[r2SCAN meta-GGA] ordered PbS0.625Se0.375 (space group P2/m), P on the Se site (P_{Se}) (site 1 of 2), 1/6 substitution (remark: doubtful): total spin magnetic moment of the cell = 0.333 μB, largest local magnetic moment (spin contribution) = 0.102 μB
[rev-vdW-DF2] Sc3Ru3Ge2Si (space group P-62m), neutral Si-on-Ru antisite (Si_{Ru}), 27 atoms per supercell: DOS within ~0.4 eV of E_F = 0.398 states/eV per atom
[MS0] RbTl4AgO2S (space group P4/mmm): volume per atom = 28.9 Å^3/atom
[r2SCAN meta-GGA] ordered ScP0.25As0.25Sb0.5 (space group P2/m), Sn on the As site (Sn_{As}), 1/4 substitution: DOS within ~0.4 eV of E_F = 0.222 states/eV per atom